Simulation summary

## gaseous VCl3(SH), name: trichloro(sulfanyl)vanadium
binary-encounter-Bethe (BEB) theory on Hartree-Fock orbitals with an ωB97M-V threshold results
remark: not checked against measurements; its ionization threshold is unsure
total electron impact ionisation cross-section at 10 eV: 0.0149 Å²
total electron impact ionisation cross-section at 12 eV: 0.173 Å²

## gaseous LaCl2(NEt2), name: dichloro(diethylamido)lanthanum
binary-encounter-Bethe (BEB) theory on G0W0 levels//ωB97X-D3(BJ) results
remark: not checked against measurements
total electron impact ionisation cross-section at 10 eV: 0.266 Å²
total electron impact ionisation cross-section at 12 eV: 1.47 Å²
total electron impact ionisation cross-section at 15 eV: 5.01 Å²
total electron impact ionisation cross-section at 20 eV: 11.1 Å²
total electron impact ionisation cross-section at 30 eV: 19.5 Å²
total electron impact ionisation cross-section at 50 eV: 26.0 Å²

## gaseous AsH2(vinyl), name: vinylarsine
binary-encounter-Bethe (BEB) theory on G0W0 levels//ωB97X-D3(BJ) results
remark: not checked against measurements
total electron impact ionisation cross-section at 10 eV: 0.0312 Å²
total electron impact ionisation cross-section at 12 eV: 0.635 Å²
total electron impact ionisation cross-section at 15 eV: 2.06 Å²
total electron impact ionisation cross-section at 20 eV: 4.46 Å²
total electron impact ionisation cross-section at 30 eV: 7.74 Å²
total electron impact ionisation cross-section at 50 eV: 9.96 Å²

## gaseous IrF2, name: iridium difluoride
binary-encounter-Bethe (BEB) theory on G0W0 levels//ωB97X-D3(BJ) results
remark: not checked against measurements
total electron impact ionisation cross-section at 10 eV: 0.00871 Å²
total electron impact ionisation cross-section at 12 eV: 0.302 Å²
total electron impact ionisation cross-section at 15 eV: 1.08 Å²
total electron impact ionisation cross-section at 20 eV: 2.76 Å²
total electron impact ionisation cross-section at 30 eV: 5.25 Å²
total electron impact ionisation cross-section at 50 eV: 7.49 Å²

## gaseous SiH2(OH2), name: aquadihydridosilicon
binary-encounter-Bethe (BEB) theory on G0W0 levels//ωB97X-D3(BJ) results
remark: not checked against measurements
total electron impact ionisation cross-section at 10 eV: 0.664 Å²
total electron impact ionisation cross-section at 12 eV: 1.44 Å²
total electron impact ionisation cross-section at 15 eV: 2.63 Å²
total electron impact ionisation cross-section at 20 eV: 4.31 Å²
total electron impact ionisation cross-section at 30 eV: 6.38 Å²
total electron impact ionisation cross-section at 50 eV: 7.62 Å²

## gaseous GeH2(tBu), name: (tert-butyl)dihydridogermanium
binary-encounter-Bethe (BEB) theory on G0W0 levels//ωB97X-D3(BJ) results
remark: not checked against measurements
total electron impact ionisation cross-section at 10 eV: 0.340 Å²
total electron impact ionisation cross-section at 12 eV: 0.946 Å²
total electron impact ionisation cross-section at 15 eV: 2.81 Å²
total electron impact ionisation cross-section at 20 eV: 6.76 Å²
total electron impact ionisation cross-section at 30 eV: 12.2 Å²
total electron impact ionisation cross-section at 50 eV: 16.0 Å²

## gaseous SbCl3(OMe2), name: trichloro(dimethyl ether)antimony
binary-encounter-Bethe (BEB) theory on Hartree-Fock orbitals with an ωB97M-V threshold results
remark: not checked against measurements
total electron impact ionisation cross-section at 10 eV: 0.00984 Å²
total electron impact ionisation cross-section at 12 eV: 0.356 Å²
total electron impact ionisation cross-section at 15 eV: 2.36 Å²
total electron impact ionisation cross-section at 20 eV: 6.95 Å²
total electron impact ionisation cross-section at 30 eV: 13.5 Å²
total electron impact ionisation cross-section at 50 eV: 18.9 Å²

## gaseous AsH2(SMe), name: (methanethiolato)arsine
binary-encounter-Bethe (BEB) theory on G0W0 levels//ωB97X-D3(BJ) results
remark: not checked against measurements
total electron impact ionisation cross-section at 10 eV: 0.168 Å²
total electron impact ionisation cross-section at 12 eV: 1.06 Å²
total electron impact ionisation cross-section at 15 eV: 2.77 Å²
total electron impact ionisation cross-section at 20 eV: 5.78 Å²
total electron impact ionisation cross-section at 30 eV: 9.64 Å²
total electron impact ionisation cross-section at 50 eV: 12.1 Å²

## gaseous SiF2(OiPr), name: difluoro(isopropoxo)silicon
binary-encounter-Bethe (BEB) theory on G0W0 levels//ωB97X-D3(BJ) results
remark: not checked against measurements
total electron impact ionisation cross-section at 10 eV: 0.0328 Å²
total electron impact ionisation cross-section at 12 eV: 0.194 Å²
total electron impact ionisation cross-section at 15 eV: 1.01 Å²
total electron impact ionisation cross-section at 20 eV: 3.73 Å²
total electron impact ionisation cross-section at 30 eV: 8.50 Å²
total electron impact ionisation cross-section at 50 eV: 13.0 Å²

## gaseous InMe2(GeH3), name: (germyl)dimethylindium
binary-encounter-Bethe (BEB) theory on G0W0 levels//ωB97X-D3(BJ) results
remark: not checked against measurements
total electron impact ionisation cross-section at 10 eV: 0.316 Å²
total electron impact ionisation cross-section at 12 eV: 1.11 Å²
total electron impact ionisation cross-section at 15 eV: 3.35 Å²
total electron impact ionisation cross-section at 20 eV: 7.25 Å²
total electron impact ionisation cross-section at 30 eV: 12.3 Å²
total electron impact ionisation cross-section at 50 eV: 15.9 Å²

## gaseous SeH(NEt2), name: (diethylamido)hydridoselenium
binary-encounter-Bethe (BEB) theory on Hartree-Fock orbitals with an ωB97M-V threshold results
remark: not checked against measurements
total electron impact ionisation cross-section at 10 eV: 0.372 Å²
total electron impact ionisation cross-section at 12 eV: 1.14 Å²
total electron impact ionisation cross-section at 15 eV: 2.82 Å²
total electron impact ionisation cross-section at 20 eV: 6.61 Å²
total electron impact ionisation cross-section at 30 eV: 12.1 Å²
total electron impact ionisation cross-section at 50 eV: 16.6 Å²

## gaseous B(NH2), name: amidoboron
binary-encounter-Bethe (BEB) theory on G0W0 levels//ωB97X-D3(BJ) results
remark: not checked against measurements
total electron impact ionisation cross-section at 10 eV: 0.163 Å²
total electron impact ionisation cross-section at 12 eV: 0.539 Å²
total electron impact ionisation cross-section at 15 eV: 1.21 Å²
total electron impact ionisation cross-section at 20 eV: 2.15 Å²
total electron impact ionisation cross-section at 30 eV: 3.55 Å²
total electron impact ionisation cross-section at 50 eV: 4.64 Å²

## gaseous Cu(OH)(dmap), name: (1-dimethylamino-2-propoxo)(hydroxo)copper
binary-encounter-Bethe (BEB) theory on G0W0 levels//ωB97X-D3(BJ) results
remark: not checked against measurements
total electron impact ionisation cross-section at 10 eV: 0.171 Å²
total electron impact ionisation cross-section at 12 eV: 0.851 Å²
total electron impact ionisation cross-section at 15 eV: 2.56 Å²
total electron impact ionisation cross-section at 20 eV: 6.66 Å²
total electron impact ionisation cross-section at 30 eV: 13.3 Å²
total electron impact ionisation cross-section at 50 eV: 19.9 Å²

## gaseous VOBr, name: bromooxovanadium
binary-encounter-Bethe (BEB) theory on G0W0 levels//ωB97X-D3(BJ) results
remark: not checked against measurements
total electron impact ionisation cross-section at 10 eV: 0.0391 Å²
total electron impact ionisation cross-section at 12 eV: 0.594 Å²
total electron impact ionisation cross-section at 15 eV: 2.10 Å²
total electron impact ionisation cross-section at 20 eV: 4.33 Å²
total electron impact ionisation cross-section at 30 eV: 7.08 Å²
total electron impact ionisation cross-section at 50 eV: 9.19 Å²

## gaseous Ga(OEt), name: ethoxogallium
binary-encounter-Bethe (BEB) theory on G0W0 levels//ωB97X-D3(BJ) results
remark: not checked against measurements
total electron impact ionisation cross-section at 10 eV: 0.104 Å²
total electron impact ionisation cross-section at 12 eV: 0.677 Å²
total electron impact ionisation cross-section at 15 eV: 1.81 Å²
total electron impact ionisation cross-section at 20 eV: 4.15 Å²
total electron impact ionisation cross-section at 30 eV: 7.45 Å²
total electron impact ionisation cross-section at 50 eV: 10.3 Å²

## gaseous Si(SH)4, name: tetrakis(sulfanyl)silane
binary-encounter-Bethe (BEB) theory on G0W0 levels//ωB97X-D3(BJ) results
remark: not checked against measurements
total electron impact ionisation cross-section at 10 eV: 0.0305 Å²
total electron impact ionisation cross-section at 12 eV: 1.26 Å²
total electron impact ionisation cross-section at 15 eV: 4.22 Å²
total electron impact ionisation cross-section at 20 eV: 9.30 Å²
total electron impact ionisation cross-section at 30 eV: 15.6 Å²
total electron impact ionisation cross-section at 50 eV: 19.7 Å²

## gaseous IrF2(NH2), name: amidodifluoroiridium
binary-encounter-Bethe (BEB) theory on Hartree-Fock orbitals with an ωB97M-V threshold results
remark: not checked against measurements
total electron impact ionisation cross-section at 10 eV: 0.0745 Å²

## gaseous InCl2(hmds), name: (bis(trimethylsilyl)amido)dichloroindium
binary-encounter-Bethe (BEB) theory on Hartree-Fock orbitals with an ωB97M-V threshold results
remark: not checked against measurements
total electron impact ionisation cross-section at 10 eV: 0.167 Å²
total electron impact ionisation cross-section at 12 eV: 0.546 Å²
total electron impact ionisation cross-section at 15 eV: 3.31 Å²
total electron impact ionisation cross-section at 20 eV: 11.2 Å²
total electron impact ionisation cross-section at 30 eV: 22.3 Å²
total electron impact ionisation cross-section at 50 eV: 31.6 Å²

## gaseous Zn(OAc), name: (acetato)zinc
binary-encounter-Bethe (BEB) theory on G0W0 levels//ωB97X-D3(BJ) results
remark: not checked against measurements
total electron impact ionisation cross-section at 10 eV: 0.211 Å²
total electron impact ionisation cross-section at 12 eV: 0.565 Å²
total electron impact ionisation cross-section at 15 eV: 1.47 Å²
total electron impact ionisation cross-section at 20 eV: 3.43 Å²
total electron impact ionisation cross-section at 30 eV: 6.53 Å²
total electron impact ionisation cross-section at 50 eV: 9.50 Å²

## gaseous SiF3(NMe2), name: (dimethylamino)trifluorosilane
binary-encounter-Bethe (BEB) theory on G0W0 levels//ωB97X-D3(BJ) results
remark: not checked against measurements
total electron impact ionisation cross-section at 10 eV: 0.0155 Å²
total electron impact ionisation cross-section at 12 eV: 0.243 Å²
total electron impact ionisation cross-section at 15 eV: 0.718 Å²
total electron impact ionisation cross-section at 20 eV: 2.92 Å²
total electron impact ionisation cross-section at 30 eV: 7.25 Å²
total electron impact ionisation cross-section at 50 eV: 11.5 Å²

## gaseous Ru(OMe)2, name: dimethoxoruthenium
binary-encounter-Bethe (BEB) theory on G0W0 levels//ωB97X-D3(BJ) results
remark: not checked against measurements
total electron impact ionisation cross-section at 10 eV: 0.318 Å²
total electron impact ionisation cross-section at 12 eV: 1.25 Å²
total electron impact ionisation cross-section at 15 eV: 2.98 Å²
total electron impact ionisation cross-section at 20 eV: 6.47 Å²
total electron impact ionisation cross-section at 30 eV: 11.3 Å²
total electron impact ionisation cross-section at 50 eV: 15.3 Å²

## gaseous V(O)H, name: hydridooxovanadium
binary-encounter-Bethe (BEB) theory on G0W0 levels//ωB97X-D3(BJ) results
remark: not checked against measurements
total electron impact ionisation cross-section at 10 eV: 0.105 Å²
total electron impact ionisation cross-section at 12 eV: 0.511 Å²
total electron impact ionisation cross-section at 15 eV: 1.49 Å²
total electron impact ionisation cross-section at 20 eV: 2.89 Å²
total electron impact ionisation cross-section at 30 eV: 4.59 Å²
total electron impact ionisation cross-section at 50 eV: 5.95 Å²

## gaseous GeH2(GeH3), name: (germyl)dihydridogermanium
binary-encounter-Bethe (BEB) theory on G0W0 levels//ωB97X-D3(BJ) results
remark: not checked against measurements
total electron impact ionisation cross-section at 10 eV: 0.297 Å²
total electron impact ionisation cross-section at 12 eV: 0.843 Å²
total electron impact ionisation cross-section at 15 eV: 2.60 Å²
total electron impact ionisation cross-section at 20 eV: 5.21 Å²
total electron impact ionisation cross-section at 30 eV: 8.34 Å²
total electron impact ionisation cross-section at 50 eV: 9.90 Å²

## gaseous RhMe(CO)3, name: tricarbonyl(methyl)rhodium
binary-encounter-Bethe (BEB) theory on G0W0 levels//ωB97X-D3(BJ) results
remark: not checked against measurements
total electron impact ionisation cross-section at 10 eV: 0.373 Å²
total electron impact ionisation cross-section at 12 eV: 1.39 Å²
total electron impact ionisation cross-section at 15 eV: 3.03 Å²
total electron impact ionisation cross-section at 20 eV: 6.49 Å²
total electron impact ionisation cross-section at 30 eV: 12.2 Å²
total electron impact ionisation cross-section at 50 eV: 17.1 Å²